DFT results

crystal; system; theory; remark; vertical level above valence band of Si0.75Ge0.25 (charge +1 to 0) [eV]; relaxation energy after the vertical transition (charge +1 to 0) [eV]; vertical level above valence band of Si0.75Ge0.25 (charge 0 to +1) [eV]; relaxation energy after the vertical transition (charge 0 to +1) [eV]; mass-weighted displacement ΔQ between the charge states (+1/0) [amu^½ Å]
SiO2 on strained Si0.75Ge0.25(110), lattice-matched in-plane to Si; Si dangling bond (backed by three Si, a centre of the Pb family) near the interface, 0.8 Å into the Si0.75Ge0.25 from interface 2; hybrid DFT (HSE06); "one site in one model; one charge is only metastable; this method failed its lab check on Si and SiC"; 0.18; 0.22; -0.26; 0.22; 2.1